Simulation summary

Q: What does HSE give for ordered Mg0.125Zn0.875Se (No. 216)?
A: The net magnetization is 0.00 μ_B/atom.